First-principles data

a mean-field microkinetic model on optB88-vdW//rev-vdW-DF2 (worse than guessing on published processes) predicts that the Ru(CH2CHCH2)2(cod)/N2O thermal ALD process for Ru on Ru(0001) (doses: 10 Pa for 2 s then 100 Pa for 10 s, with 5 s purges, cod: 1,5-cyclooctadiene) (remark: this model missed its lab check; the model has no sink for the precursor's carbon, so any that stays limits growth; self-limited growth) has a net growth per cycle (GPC) of Ru at 400 °C of 1.4 atoms/nm².
scalar-relativistic CCSD(T) predicts that an isolated pair of neutral Al and Ti atoms (lowest electronic state found, spin-unrestricted) (remark: less sure, as one determinant describes the pair poorly; unlike r2SCAN's) has a twice the total spin projection (2S_z) at 0.8 Å of 1.
r2SCAN gives the 11 non-hydroxyl O atoms (those within 4 Å of the defect) at interstitial H (charge +1; as a hydroxyl; nearest metals Zn at 2.5 Å, In at 2.6 Å, Ga at 2.6 Å, Zn at 2.6 Å and Zn at 2.8 Å) in low-density amorphous InGaZnO4 (4.75 g/cm³) (remark: not checked against measurements; a learned potential made the glass; includes a lasting rearrangement of the glass; without the cell's charged background, about 0.2 eV higher per unit of positive charge) an average initial-state O 1s BE shift vs. the same atoms in the defect-free cell of -0.22 eV.
r2SCAN gives a Ga atom (neighbours O at 1.89, 1.91, 1.92, 1.97 and 2.07 Å; nearest metal Ga at 2.86 Å; 4.48 Å from the defect) at an O vacancy (charge +1; the missing O was bonded to 3 Ga; nearest metals Ga at 1.8 Å, Ga at 2.1 Å, Ga at 3.0 Å, Ga at 3.2 Å and Ga at 3.3 Å) in amorphous Ga2O3 (remark: a learned potential made the glass; this form is never the stable one in HSE06) a s-like net spin within the atom's PAW radius of 0.001 electrons, a p-orbital spin population in the atom's PAW sphere of 0.001 electrons and a d spin density integrated over the atom's PAW sphere of 0.000 electrons.
scalar-relativistic MP2 predicts that the isolated neutral Cr–Tl diatomic system (spin-polarized (unrestricted), lowest state found) (remark: less sure, as one determinant describes the pair poorly; unlike r2SCAN's) has a twice the total spin projection (2S_z) at 1.5 Å of 7.
r2SCAN+rVV10 predicts that a single W atom adsorbed on the Cu(111) surface at 1/4 ML S coverage (remark: this method missed its lab check on metal adatoms; the added element's arrangement is assumed) has an adatom adsorption energy, E_ads = E(slab+atom) − E(slab) − E(atom) of -7.090 eV.
PBE0-D3(BJ)//ωB97X-D3(BJ) gives the gas-phase dissociative ionization e⁻ + MoCl(NCMe) → Mo(NCMe)⁺ (rearranged) + Cl + 2 e⁻ (NCMe: acetonitrile) (remark: not checked against measurements; a ground state's spin is unsure) a thermochemical onset at 0 K of 10.15 eV.
LAK on r2SCAN geometries gives an O atom (bonded to 1 Ga and 3 Zn at 1.82 to 2.01 Å) in amorphous InGaZnO_x (In/Ga/Zn molar ratio 1/1/4) (pristine, quenched model 3) (remark: such values missed their lab check; a learned potential made the glass) a ¹⁷O QCC (C_Q) of -2.77 MHz.
RPBE on r2SCAN+rVV10 geometries gives one Cr atom on free-standing graphene with a divacancy whose 4 rim atoms are replaced by N (remark: the same calculation in r2SCAN+rVV10 missed its lab check) a binding strength at the deepest site, measured from the isolated atom (positive if bound) of 5.91 eV and an energy at the most stable site relative to an adatom on the pristine sheet of -5.95 eV.
dielectric-dependent range-separated hybrid r2SCAN predicts that In substituting for Sn in free-standing monolayer 1T-SnSe2 (remark: the defect holds the carrier little better than the perfect sheet does; such values missed their lab check) has a (2+/+) CTL above the VBM of 0.13 eV, a (2+/+) CTL below the CBM of 2.23 eV and a (+2/+1) charge transition level relative to the vacuum level of -6.91 eV.
r2SCAN predicts that the nitrogen-silicon pair (N_O–Si_Hf) in HZO (HfZrO4) (Pc) (-1 charge state, polar o-phase, Hf and Zr ordered on alternate (001) planes, O site with O–Hf = 2.12–2.24 Å (×2) and O–Zr = 2.15–2.26 Å (×2)) (remark: such values missed their lab check) has an initial-state chemical shift of the oxygen 1s binding energy, referenced to the perfect lattice, for the atom with the higher value of 2 distinct kinds lying 3.2 Å from the centre of the defect of -0.70 eV, an O 1s XPS binding energy shift from the pristine host (initial-state approximation, one atom 3.4 Å away from the defect center) of -0.14 eV, an O 1s binding energy shift from the defect-free crystal in the initial-state approximation, for one atom 3.7 Å from the defect centre (lower value of 2 site types at this distance) of -0.17 eV and an initial-state chemical shift of the oxygen 1s binding energy, referenced to the perfect lattice, for the atom with the higher value of 2 distinct kinds lying 3.7 Å from the centre of the defect of -0.07 eV.
transition-state theory on optB88-vdW//r2SCAN+rVV10 predicts that ZrCl4 adsorbed on amorphous HfO2 with 6.7×10¹⁴ OH/cm² (1.19 nm² supercell) (remark: not checked against measurements; includes a surface proton's move; one patch of a glass that a learned potential made) has an activation energy of non-dissociative desorption at 250 °C (Arrhenius) of 2.33 eV, a log10 of the molecular desorption rate constant in s⁻¹ at 150 °C of -8.8, a log10 of the molecular desorption rate constant in s⁻¹ at 250 °C of -3.5, a log10 of the molecular desorption rate constant in s⁻¹ at 350 °C of 0.1 and a log10 of the molecular desorption rate constant in s⁻¹ at 450 °C of 2.6.
HISS gives a near-interface Si dangling-bond defect backed by one N and two C at nitrided SiO2 on 4H-SiC(11-20) (0.6 Å into the 4H-SiC from interface 1, total charge 0, reaction: Si• + HF → Si-F + H) (remark: one path at one site in one model; the products have a lower arrangement; not checked against measurements) an ETS − EFS of 1.26 eV and a reaction energy of -0.34 eV.
r2SCAN ΔSCF on r2SCAN+rVV10 geometries predicts that a Si atom (in C7H20NSi, which has no bond to the surface; bonded to 3 C and N) of reacted SiMe3(NEt2) (turned into C7H20NSi (with H from the slab, with no bond to the surface)) on a-SiO2 with OH coverage of 4.1 nm⁻² (adsorbed at an areal density of 0.69/nm²) (remark: its lab check passed, but had no case like this; one small patch, and a learned potential made the glass; the surface is metastable, as it has a lower form; other products may be lower) has a binding energy Eb of the silicon 2p3/2 level with respect to the vacuum level of the surface without adsorbates (calibrated to one measured line) of 106.82 eV, a ΔEB(Si 2p3/2) relative to the substrate line of -2.04 eV, an initial-state term of ΔEB(Si 2p3/2) relative to the substrate line of -1.64 eV and a final-state (screening) contribution to the Si 2p3/2 binding energy shift from the substrate line of -0.40 eV.
r2SCAN+rVV10 predicts that the reaction Cl* + H* → HCl(g) (recombinative desorption) with one atom from each of two neighbouring top atoms that aren't dimerised (SiH-Cl and SiH-H) on otherwise H-saturated Si(001)-2×1 with in-plane strain ε∥ = −1.5% (2.29 nm² surface cell) (remark: this method missed its lab check on barriers; a lower path may exist) has an activation energy Ea of 2.08 eV and a reverse barrier height with respect to the products in their adsorbed state of 1.31 eV.
rev-vdW-DF2 predicts that benzene adsorbed on bare Mo(110) (molecularly adsorbed at 0.89 per nm²) (remark: the same calculation in r2SCAN+rVV10 missed its lab check) has an adsorbate binding energy Eb (more negative = stronger binding) of -2.52 eV.
scalar-relativistic r2SCAN gives the isolated neutral Ar–Te diatomic system (lowest electronic state located, positive if the negative end points away from Te) a dipole moment at R = 3.25 Å of -0.47 D and a dipole moment at R = 3.5 Å of -0.28 D.
RPBE predicts that Sn at the fcc Au Σ5 (310)[001] symmetric tilt GB (one impurity atom per 0.54 nm²) (remark: only its sign in r2SCAN was checked against measurements) has a Rice-Wang change in cleavage work per impurity atom (negative when embrittling), impurity at its minimum-energy site on either cleaved surface of -0.26 eV.
PBEsol on r2SCAN geometries gives Zn impurity in titanium trialuminide (TiAl3) (I4/mmm) (element-rich limits at μi = μi(pure element) or where a vacancy formation energy reaches zero, other compounds neglected) (remark: the same calculation in r2SCAN missed its lab check; this route is in doubt) an activation energy for Al-vacancy-mediated diffusion at equilibrium under Ti-rich conditions, referenced to the most stable site of 2.84 eV and a Q (V_Al mechanism, equilibrium, Al-rich, from the most stable site) of 3.38 eV.
B2GP-PLYP-D3(BJ)//ωB97X-D3(BJ) gives the gas-phase dissociative electron attachment e⁻ + W(CO)4(N2) → W(CO)4⁻ + N2 (remark: not checked against measurements) a thermochemical onset at 0 K of -0.88 eV.
RPBE//rev-vdW-DF2 gives CH2NH2 adsorbed on Si/Ti-terminated C54-TiSi2(131) (axes a < b < c) (remark: the same calculation in rev-vdW-DF2 missed its lab check) a formation energy (gas-phase references: CH4, NH3, H2) of 0.83 eV.
PBEsol on HSE06 geometries gives interstitial H (charge -1; 2.2 Å into the GaN from the interface at the N face (000-1) of GaN; nearest its centre are H at 0.0 Å, Ga at 1.8 Å and Ga at 1.8 Å) in a stack of GaN(0001)–Al2O3 interface structure (remark: atoms' shifts narrowly missed their lab check; one small model of the interface; the glass has partly ordered) a defect-induced initial-state N 1s binding-energy shift for one atom 2.4 Å from the defect center (higher-valued of 2 site types at that distance) of -0.65 eV, an initial-state Ga 2p BE with the defect minus that without it, for one atom 2.6 Å from the defect center of -0.34 eV, a defect-induced initial-state Ga 2p binding-energy shift averaged over 2 atoms 2.7 Å from the defect center of -0.33 eV, an initial-state O 1s BE with the defect minus that without it, for one atom 3.6 Å from the defect center of -0.26 eV, a defect-induced Ga 2p core-level binding energy shift (initial-state approximation, mean of 2 atoms at 3.7 Å from the defect centre, lower-valued of 2 groups there) of -0.38 eV and a defect-induced initial-state Ga 2p binding-energy shift for one atom 3.7 Å from the defect center (higher-valued of 2 site types at that distance) of -0.32 eV.
B3LYP-D4/C-PCM with no outer waters predicts that [MoCl3(OH)(H2O)2] in water (octahedral triplet, two unpaired electrons) has a maximum harmonic vibrational wavenumber of 3809 1/cm.
ωB97M-V//ωB97X-D3(BJ) gives gaseous RuCl3(OH) (name: trichloro(hydroxo)ruthenium) a spin multiplicity of the ground state of 1.
harmonic transition-state theory on optB88-vdW//rev-vdW-DF2 predicts that the reaction Cu(dmap)2* → Cu(CH3N(CH3)CH2CH(CH2)O)(dmap)* + H* on Al-terminated θ-CuAl2(001) precovered with 21.9 Cu per nm² (1.83 nm² cell, dmap: 1-dimethylamino-2-propoxide) (remark: the same calculation in rev-vdW-DF2 missed its lab check on clean surfaces' barriers; the layer has a lower arrangement that the search missed; the barrier may be far too high, as the path may not begin at the reactant's lowest pose; the surface itself rearranges; the layer rearranges into a lower form than its reference; the layer is metastable; may be too fast, as any rise to the separated fragments isn't counted) has a log10 of the reactive sticking coefficient at 300 °C of 0.0.
TASK on r2SCAN geometries predicts that β-Ga2O3 (C2/m) with F on 1.11% of the O sites (6.3×10²⁰ cm⁻³) (periodic array of neutral dopants, site beside 3 Ga (1 of them tetrahedral), at the undoped r2SCAN lattice, site symmetry m, no spin-orbit coupling) (remark: not checked against measurements; another form is close in energy, and other methods may prefer it) has a Fermi level referenced to the CBM in the charged, jellium-compensated undoped cell with as many conduction electrons of 0.776 eV.
transition-state theory on r2SCAN+rVV10 gives the reaction Y-O + H2O → Y-OH + H-O of one molecule with one Y-O bond in a-Y2Si2O7 (at one 2.26 Å bond picked for a low product, with the attacked Y bonded to 8 O, and the leaving O to 1 Si and 2 Y at angles of 98° and 141° to the bond) (remark: not checked against measurements; a learned potential made the glass; other bonds change too; the attacked bond doesn't fully break; a higher saddle may lie on the way; no tunnelling or back reaction) a decadic logarithm of the kinetic prefactor in s⁻¹ with the zero-point vibrational term at 25 °C of 15.0, a decadic logarithm of the kinetic prefactor in s⁻¹ with the zero-point vibrational term at 400 °C of 14.0 and a decadic logarithm of the kinetic prefactor in s⁻¹ with the zero-point vibrational term at 900 °C of 13.7.
scalar-relativistic LDA gives the isolated neutral V–Zr diatomic system (lowest state found, E(AB) − E(A) − E(B)) (remark: not checked against measurements) an interaction potential at an internuclear distance of 0.25 Å of 9538.5 eV, an interaction potential at an internuclear distance of 0.3 Å of 6325.6 eV, an interaction potential at an internuclear distance of 0.35 Å of 4263.7 eV, an interaction potential at an internuclear distance of 0.4 Å of 2937.5 eV, an interaction potential at an internuclear distance of 0.45 Å of 2103.0 eV and an interaction potential at an internuclear distance of 0.5 Å of 1544.2 eV.
ωB97M-V//ωB97X-D3(BJ) gives gaseous LaH2(OH) (name: dihydrido(hydroxo)lanthanum) an energy change on relaxation and rearrangement of the cation after vertical ionization of -2.58 eV and an anion relaxation energy (E_relaxed − E_neutral geometry) of -0.03 eV.
RPBE//rev-vdW-DF2 gives NH3_ads + F_ads → NH2_ads + HF_ads over MnP-type RhSi(011) with Si termination (cell axes b < a < c) (remark: not checked against measurements) a reaction energy for separately adsorbed reactants and products of 1.45 eV.
r2SCAN+rVV10 gives β-phase Si3N4(0001) with 6.0 OH and 6.0 NH per square nanometre and H2 adsorbed on it (molecularly adsorbed at 0.67 per nm²) (remark: the surface is metastable, as it has a lower form) a net Bader charge of the adsorbate of 0.00 e and a vacuum-level change caused by the adsorbate of -0.01 eV.
HSE06 predicts that oxygen vacancy in amorphous indium–gallium–zinc oxide (In:Ga:Zn atomic ratio 2:1:1) (Fermi energy at EC, chemical potential set by ½O2) (remark: a learned potential made the glass; not checked against measurements) has a formation energy spread (1σ) over sites at charge +2 of 0.71 eV.